Simulation summary

Crystal; Space group; System; Theory; Remark; Result
hexagonal-diamond Ge; P63/mmc; Bi substituting for Ge, 1 in 48; r²SCAN; doubtful; ΔE_sub 1.3 eV
Cr₄InAlC₂; P-6m2; -; HSE; -; DOS near EF (about ±0.2 eV) 0.323 states/eV per atom
alpha-SrGeP₂O₈; -; -; HSE; -; "length of lattice vector a 16.41 angstrom; unit-cell parameter b 5.065 angstrom; c-axis lattice parameter 7.946 angstrom"
ordered Sr₀.₅Ca₀.₅Cl₂; Cmmm; -; SevenNet-0 (machine-learned potential); -; V/N 32 Å³/atom